DFT results

According to PBE, AlB2-type vanadium diboride [#191] (+0.8% uniaxial strain parallel to [1$\bar{1}$00]) has a mean transverse strain ε$_{trans}$ of -0.143 %.

At the SevenNet-0 (machine-learned potential) level, HfGe$_2$SiO$_8$ [#47] shows a Hill-averaged shear modulus G$_H$ of 112.5 GPa, an E$_{Hill}$ of 288.3 GPa, a ν$_H$ of 0.282, a polycrystalline longitudinal sound velocity of 7.508 km/s, a polycrystalline shear wave velocity of 4.138 km/s and a Debye temperature Θ$_D$ from the average sound velocity of 634.9 K.

At the PBE+U level, Ca8MnSi2O14 [C2] shows a cell parameter a of 18.05 Å, a b-axis lattice constant of 5.473 Å, a unit cell dimension c of 6.933 Å and an angle between the a and c axes of the conventional cell of 110.4 °.

According to MACE-MPA-0 (machine-learned potential), Ca$_2$NbSnO$_6$ [#87] has a mean atomic volume of 13 A^3/atom.

At the PBE level, Cd$_2$HgTe$_3$ [#21] (biaxially strained by +1% in the (001) plane) shows a mean atomic volume of 37 A^3/atom.

According to PBE+D3(BJ), W$_3$MoS$_8$ [#187] (biaxially strained by -1.2% in the (0001) plane) has a mean atomic volume of 17 A^3/atom.

According to r2SCAN+D3(BJ), NaBCl4 [Cmcm] (remark: doubtful: it includes the strain energy of another functional's geometry) has a formation energy per atom of -1.5 eV per atom.

According to HSE06, a nanosheet of cobalt chloride (CoCl$_2$) (uniaxial strain ε$_{xx}$ = +4%, x ∥ shortest lattice vector) has an electron affinity of 4.5 eV.